Q: What does r2SCAN+rVV10 give for 2H-WS2 in P63/mmc (+1.2% shear strain between [0001] and [11-20])?
A: The strain energy per atom is 0.142 meV atom⁻¹ and the shear stress is 0.195 GPa.

Q: What does PBEsol give for KNa2LaI6 in R3 (+1.5% biaxial strain in the (0001) plane)?
A: The strain energy per atom is 0.943 meV atom⁻¹ and the mean in-plane stress (negative in compression) is 0.238 GPa.

Task: estimate the CHGNet 0.3.0 (machine-learned potential) result for CaF2-type nickel disilicide (-2.25% biaxial strain in the (110) plane, other dimensions held).
Answer: strain energy per atom 13.03 meV atom⁻¹ and mean in-plane stress (negative in compression) -8.774 GPa

Q: What does r²SCAN give for ZrGe2O6 in P-31m (+6.75% shear strain between [11-20] and [0001])?
A: The strain energy per atom is 22.70 meV atom⁻¹ and the shear stress is 10.34 GPa.

Task: estimate the r2SCAN+D3(BJ) result for Hf3S3SeTe2 in P31m (+1.12% shear strain between [11-20] and [0001]).
Answer: strain energy per atom 0.093 meV atom⁻¹ and shear stress 0.101 GPa

Q: What does PBEsol give for Ba5P4 in Cmce (+1.5% biaxial strain in the (001) plane)?
A: The strain energy per atom is 3.413 meV atom⁻¹ and the mean in-plane stress (negative in compression) is 1.142 GPa.

Q: What does MACE-MPA-0 (machine-learned potential) give for K2RbBiF6 in R3 (+3% biaxial strain in the (11-20) plane)?
A: The strain energy per atom is 3.986 meV atom⁻¹ and the mean in-plane stress (negative in compression) is 0.915 GPa.

Task: estimate the PBEsol result for tantalum phosphide in I41md (+0.8% biaxial strain in the (001) plane).
Answer: strain energy per atom 2.604 meV atom⁻¹ and mean in-plane stress (negative in compression) 3.350 GPa

Q: What does rev-vdW-DF2 give for ordered Zr0.5Ti0.5S2 in P-3m1 (-2.25% biaxial strain in the (0001) plane, other dimensions held)?
A: The strain energy per atom is 11.48 meV atom⁻¹ and the mean in-plane stress (negative in compression) is -4.087 GPa.

Task: estimate the r²SCAN result for TiO2(B) in C2/m (+0.75% shear strain between [001] and [010]).
Answer: strain energy per atom 0.133 meV atom⁻¹ and shear stress 0.477 GPa

Task: estimate the LDA result for argutite (germanium dioxide) (+1.5% shear strain between [001] and [100]).
Answer: strain energy per atom 1.007 meV atom⁻¹ and shear stress 2.324 GPa

Task: estimate the MACE-MPA-0 (machine-learned potential) result for AgCNS in Pnnm (+0.75% biaxial strain in the (001) plane).
Answer: strain energy per atom 0.231 meV atom⁻¹ and mean in-plane stress (negative in compression) 0.225 GPa

Q: What does r²SCAN give for 3R-copper aluminum oxide (+2% uniaxial strain along [0001])?
A: The strain energy per atom is 6.571 meV atom⁻¹ and the uniaxial stress σ (positive in tension) is 10.78 GPa.

Task: estimate the PBEsol+D3(BJ) result for AgSnSb in F-43m (+2.25% uniaxial strain along [001]).
Answer: strain energy per atom 1.594 meV atom⁻¹ and uniaxial stress σ (positive in tension) 1.217 GPa

Q: What does r²SCAN give for K2InBiCl6 in R3 (+1.12% shear strain between [11-20] and [0001])?
A: The strain energy per atom is 0.090 meV atom⁻¹ and the shear stress is 0.076 GPa.

Task: estimate the r²SCAN result for Ga4NP2As in Cm (+2.4% biaxial strain in the (001) plane, other dimensions held).
Answer: strain energy per atom 14.32 meV atom⁻¹ and mean in-plane stress (negative in compression) 4.964 GPa